crystal, symmetry, system, functional, remark, result, observed
Ti3C, "Immm, no. 71", -, r2SCAN, -, unit-cell edge length a 3.082 Å; cell parameter along the b axis 4.172 Å; lattice parameter c 9.083 Å; ρ_calc 4.425 g cm⁻³; mean nearest-neighbor separation 2.093 Å, -
AuSn, "P2_1/m, no. 11", -, r2SCAN, -, DOS near E_F (about ±0.2 eV) 0.396 states/eV per atom; mean Fermi speed 10.56 10⁵ m/s; ħω_p (directional average) 8.460 eV; (ρλ)_avg over directions 8.786 10⁻¹⁶ Ω m², -
Ca2ICl3, "Cm, no. 8", -, HSE06+D3(BJ), -, "Hill shear modulus 9.48 GPa; Young's modulus (Voigt–Reuss–Hill average) 24.12 GPa; highest Gamma-point phonon wavenumber of the calculated cell 281.0 cm⁻¹; E_mix (ref. CaI2 and CaCl2, both R-3m) 17.98 meV atom⁻¹; VRH Poisson's ratio 0.273", -
Sn2SiGe3, Imm2, -, SevenNet-l3i5 (machine-learned potential), -, formation energy 0.1 eV atom⁻¹, -
Hf2TaN2, "R-3m, no. 166", -, PBEsol, -, DOS near E_F (about ±0.2 eV) 0.362 states/eV per atom; ħω_p (directional average) 4.927 eV; intraband plasma energy for polarisation parallel to the basal plane 4.036 eV; c-axis Drude plasma frequency 6.345 eV; (ρλ)_avg over directions 12.12 10⁻¹⁶ Ω m²; basal-plane ρλ 17.09 10⁻¹⁶ Ω m², -
CaB2HfO6, "R-3c, no. 167", -, PBEsol, -, hole conductivity effective mass (directional harmonic mean) 2.019 m₀; Hill shear modulus 47.04 GPa; Young's modulus (Voigt–Reuss–Hill average) 124.8 GPa; C11 242.8 GPa; C12 82.69 GPa, -
MgIn2GeN4, "Pm, no. 6", -, SevenNet-0 (machine-learned potential), -, bulk modulus B_0 124 GPa, -
Hf4GaGeC2, "P-6m2, no. 187", -, r2SCAN, -, intrinsic resistivity at 300 K 24 micro-ohm cm, -
titanium(II) telluride (TiTe), "Pnma, no. 62", -, PET-OMat-S (machine-learned potential), -, lowest Γ-point phonon frequency excluding acoustic modes (imaginary reported as negative) 85.38 cm⁻¹, -
Sn3GeSi, "R3m, no. 160", -, MACE-MPA-0 (machine-learned potential), -, C44 12.76 GPa; VRH Poisson's ratio 0.351; Vickers hardness H_V from an empirical formula 2.293 GPa; longitudinal sound velocity v_l (polycrystalline) 3.585 km s⁻¹; isotropic aggregate V_S 1.716 km s⁻¹; Debye temperature from elastic wave velocities 186.1 K, -
InGa5P5Sb, "P3m1, no. 156", (0001) in-plane biaxial strain of -1.2%, sX-LDA, -, cell volume per atom 22 Å^3/atom, -
VPd2Au, "P4/mmm, no. 123", "ε_[100] = +1.5%, uniaxial", HSE06, -, lowest Γ-point phonon frequency excluding acoustic modes (imaginary reported as negative) 75.34 cm⁻¹, -
B4Al2PSb5, "P3m1, no. 156", -, PET-OMat-S (machine-learned potential), -, cell volume per atom 20 Å^3/atom, -
RhGa2, "I4/mcm, no. 140", -, HISS, doubtful, DOS near E_F (about ±0.2 eV) 0.356 states/eV per atom, -
Ta2Nb2CN, "P3m1, no. 156", -, WC, -, DOS near E_F (about ±0.2 eV) 0.382 states/eV per atom, -
Be2SrAs2, P-3m1, -, HSE06, -, cell volume per atom 19 Å^3/atom, -
Ga3PAsSb, "C222_1, no. 20", -, PET-OMAD-S (machine-learned potential), -, Hill shear modulus 37.12 GPa; Young's modulus (Voigt–Reuss–Hill average) 92.90 GPa; VRH Poisson's ratio 0.251; Vickers hardness H_V from an empirical formula 5.606 GPa; longitudinal sound velocity v_l (polycrystalline) 4.655 km s⁻¹; isotropic aggregate V_S 2.684 km s⁻¹, -
CuNi2Al3, "P4/mmm, no. 123", -, PBEsol, -, formation energy -0.5 eV atom⁻¹, -
MgAg2SnS4, "P-42m, no. 111", (001) in-plane biaxial strain of -2%, rVV10, -, cell volume per atom 24 Å^3/atom, -
BaIrCl6, "R-3m, no. 166", -, PBEsol, -, bulk modulus B_0 27 GPa, -
Hg2SnGeP4, "I-4, no. 82", -, PET-MAD-S 1.6 (machine-learned potential), without LO-TO splitting, highest phonon wavenumber at q = 0 (without LO–TO splitting) 350 cm⁻¹, -
Zr2Cd, "I4/mmm, no. 139", -, r²SCAN+SOC, doubtful: it includes the strain energy of another functional's geometry, formation energy -0.1 eV atom⁻¹, -
AgTi4, "I4/mmm, no. 139", -, vdW-DF-cx, -, DOS near E_F (about ±0.2 eV) 1.268 states/eV per atom, -
TiPtAl5, P4/mmm, -, optB86b-vdW, -, cell volume per atom 16 Å^3/atom, -
cubic trisodium antimonide, -, "ε_biax = +2.25% in the (001) plane, all other strains zero", N12-SX, -, calculated band gap E_g 0.7 eV, "unstrained Na3Sb (α, P63/mmc): band gap 1.1 eV"
FeCoNi2, "P4/mmm, no. 123", (001) in-plane biaxial strain of -1%, MACE-MPA-0 (machine-learned potential), -, lowest Γ-point phonon frequency excluding acoustic modes (imaginary reported as negative) 181.1 cm⁻¹, -
HgZnSn2Sb4, "I-4, no. 82", -, HSE06, -, calculated band gap E_g 0.0 eV, -
RbAgZnSe2, Cmme, -, HISS, -, Hill shear modulus 5.63 GPa; Young's modulus (Voigt–Reuss–Hill average) 15.33 GPa; VRH Poisson's ratio 0.363; longitudinal sound velocity v_l (polycrystalline) 2.323 km s⁻¹; isotropic aggregate V_S 1.079 km s⁻¹; Debye temperature from elastic wave velocities 118.2 K, -
Ba4N2HBr, "R-3m, no. 166", (0001) in-plane biaxial strain of +1.5%, PBEsol, -, cell volume per atom 26 Å^3/atom, -
Lu3TaO7, C2221, -, r2SCAN, -, cell volume per atom 13 Å^3/atom, -
Y2C3N6, "C2/m, no. 12", "ε_biax = -4.5% in the (001) plane, all other strains zero", HSE06, -, calculated band gap E_g 3.4 eV, -
Ca2Sn2AsP, "P4mm, no. 99", -, HSE03, -, DOS near E_F (about ±0.2 eV) 0.211 states/eV per atom, -